Computed values

Co impurity in a Σ5(001) twist boundary of FCC Rh, number of solute atoms per unit GB area = 1.38 nm⁻² by RPBE (remark: the same calculation in r2SCAN missed its lab check) => E_seg at the most stable site (reference: most stable site in bulk Rh, negative = bound) -0.11 eV